First-principles data

Q: What does r²SCAN molecular dynamics give for the recoil ejection of SiCl3 from the surface of Si0.5Ge0.5(100)-(2×1), with one H on each dimer atom, then modified (added HCl: 2.4 per nm²) (kick along the outward normal to the group SiCl3 as a whole, which has 1 Si-Ge bond to the surface and whose Si lies 1.08 Å below the highest atom, 1.22 nm² cell at 0 K, one trajectory after a recoil of 3.928 eV)?
A: The normal kinetic energy of SiCl3 at 22.79 fs is 3.30 eV, the normal kinetic energy of SiCl3 at 46.99 fs is 2.39 eV, the normal kinetic energy of SiCl3 at 77.79 fs is 1.46 eV, the normal kinetic energy of SiCl3 at 119.59 fs is 0.65 eV and the normal kinetic energy of SiCl3 at 185.59 fs is 0.24 eV.

Q: What does r²SCAN molecular dynamics give for the recoil ejection of SiCl3 from the surface of initially bare Si(100), with buckled dimers (p(2×2)), then modified (added Cl: 10.2 per nm²) (kick along the outward normal to the group SiCl3 as a whole, which has 1 Si-Si bond to the surface and whose Si lies 1.03 Å below the highest atom, 1.18 nm² cell at 0 K, one trajectory after a recoil of 3.347 eV)?
A: The normal kinetic energy of SiCl3 at 23.68 fs is 2.74 eV, the normal kinetic energy of SiCl3 at 55.48 fs is 1.64 eV, the normal kinetic energy of SiCl3 at 91.25 fs is 0.75 eV and the normal kinetic energy of SiCl3 at 158.82 fs is 0.24 eV.